Calculated properties

BeCd3Te4 in I-42m
functional: r²SCAN
E_form: -0.52 eV per atom

CaGa2B2O7 in R32
functional: PBEsol
E_form: -2.38 eV per atom